{"compound": "(010) cesium nitrate surface", "space_group": "#62", "method": "r2SCAN+rVV10", "surface energy σ [J m-2]": 0.32}
{"compound": "TiV2MoO10", "space_group": "#4", "method": "r2SCAN+U", "magnetic moment per atom [μB per atom]": 0.00}
{"compound": "Mg2WO6", "space_group": "#15", "method": "r2SCAN+U", "cell volume per atom [Å³ per atom]": 11.5}
{"compound": "InGeTe", "space_group": "#166", "method": "r2SCAN+rVV10", "formation energy per atom [eV atom⁻¹]": -0.25}
{"compound": "Sc2O2Te", "space_group": "I4/mmm", "method": "G0W0 with spin-orbit coupling", "theoretical bandgap [eV]": 1.05}
{"compound": "K2CeO3", "space_group": "#12", "method": "r²SCAN", "theoretical density [g/cm3]": 4.20, "decomposition energy (negative if stable) [meV per atom]": -122, "cohesive energy (E_coh) [eV atom⁻¹]": 5.01}
{"compound": "(112) Cs2RbYH5F surface", "space_group": "#107", "method": "r²SCAN", "surface energy σ [J m-2]": 0.26}
{"compound": "(11-20) ScTaFe4 surface", "space_group": "#187", "method": "r²SCAN", "surface energy σ [J m-2]": 2.55}
{"compound": "Tc33Ni9Pd22", "space_group": "P-6m2", "system": "neutral Ni vacancy", "method": "r²SCAN", "total magnetic moment change ΔM upon vacancy formation [μ_B]": 0.00}
{"compound": "MgSn2Se5", "space_group": "#13", "method": "HSE", "theoretical E_g (direct) [eV]": 0.96}
{"compound": "Ti4ZnN2", "space_group": "#63", "method": "r²SCAN", "cell volume per atom [Å³ per atom]": 12.3}
{"compound": "Zr4GaSi3", "space_group": "#8", "method": "r²SCAN", "modulus of rigidity (G) [GPa]": 93, "E [GPa]": 230}
{"compound": "cubic perovskite cesium cadmium bromide", "space_group": "#221", "method": "a fit to the RPA's screening (on r2SCAN's bands)", "reciprocal screening length [Å⁻¹]": 1.19}
{"compound": "GeSiB5", "space_group": "P21/c", "system": "(021) surface", "method": "r²SCAN", "surface energy σ [J m-2]": 2.44}
{"compound": "m-hafnium oxide", "method": "a search for hops corrected in HSE06 (with a learned potential, which alone relaxed some or all structures)", "E_m (Cu_i, lowest-barrier path, HSE06) [eV]": 1.86}
{"compound": "NaHf3N4", "space_group": "R-3m", "system": "(0001) surface, slab: large", "method": "r²SCAN", "r²SCAN adsorption energy of CO [eV]": -0.49}
{"compound": "Hf3Ni3As4", "space_group": "#220", "method": "r2SCAN+rVV10", "bulk modulus B [GPa]": 161}
{"compound": "Au3GaAl8", "space_group": "#221", "system": "temperature: 1000", "method": "PET-MAD", "maximum minus minimum axial CTE (300–1000 K, uMLIP MD) [ppm/K]": 0.0}
{"compound": "(10-12) chromium dinitride surface", "space_group": "#194", "system": "no spin", "method": "r²SCAN", "surface energy σ [J m-2]": 2.67}
{"compound": "Sc2Ni12Ge7", "space_group": "#174", "method": "r²SCAN", "magnetic moment per atom [μB per atom]": 0.00}
{"compound": "Bi2Ge2O7", "space_group": "C2/m", "system": "(110) surface", "method": "r²SCAN", "surface energy σ [J m-2]": 0.49}
{"compound": "TbTa3O9", "space_group": "#12", "method": "HSE", "cell volume per atom [Å³ per atom]": 13.8}
{"compound": "Au2In", "space_group": "#139", "method": "r²SCAN", "bulk modulus B [GPa]": 98}
{"compound": "(0001) CaHf2ZrN4 surface", "space_group": "#194", "method": "r²SCAN", "vacuum work function [eV]": 3.20}